Simulation summary

Cu2HgGeTeS3 [Cm]; a search for surface states (r2SCAN) (remark: a learned potential puts a cut that couldn't be used 0.06 J/m² lower; a narrow gap among heavy atoms, without spin-orbit coupling); calculated reach of empty surface states into the gap 0.00 eV; calculated reach of filled surface states into the gap 0.03 eV; calculated part of the gap that surface states fill 0.03 eV
CaH2 [Fm-3m]; a search for surface states (r2SCAN); calculated reach of empty surface states into the gap 0.00 eV; calculated reach of filled surface states into the gap 0.00 eV; calculated part of the gap that surface states fill 0.00 eV
Mg9Sb2AsN3 [P4/mmm]; a search for surface states (r2SCAN+rVV10) (remark: may differ on a face or cut of like energy); calculated reach of empty surface states into the gap 0.39 eV; calculated reach of filled surface states into the gap 0.00 eV; calculated part of the gap that surface states fill 0.39 eV
Ga2Ge2O7 [P2/m]; a search for surface states (r2SCAN) (remark: may differ on a face or cut of like energy); calculated reach of empty surface states into the gap 0.39 eV; calculated reach of filled surface states into the gap 0.88 eV; calculated part of the gap that surface states fill 1.27 eV
CdBeTe2 [Cc]; a search for surface states (r2SCAN+rVV10) (remark: may differ on a face or cut of like energy); calculated reach of empty surface states into the gap 0.00 eV; calculated reach of filled surface states into the gap 0.00 eV; calculated part of the gap that surface states fill 0.00 eV
TlGeCl3 [P21/m]; a search for surface states (r2SCAN+rVV10) (remark: may differ on a face or cut of like energy); calculated reach of empty surface states into the gap 0.00 eV; calculated reach of filled surface states into the gap 0.00 eV; calculated part of the gap that surface states fill 0.00 eV
layered perovskite Sr2TiO4; a search for surface states (r2SCAN); calculated reach of empty surface states into the gap 0.11 eV; calculated reach of filled surface states into the gap 0.00 eV; calculated part of the gap that surface states fill 0.11 eV
MgZnBe2Te4 [C2221]; a search for surface states (r2SCAN+rVV10) (remark: may differ on a face or cut of like energy); calculated reach of empty surface states into the gap 0.01 eV; calculated reach of filled surface states into the gap 0.00 eV; calculated part of the gap that surface states fill 0.01 eV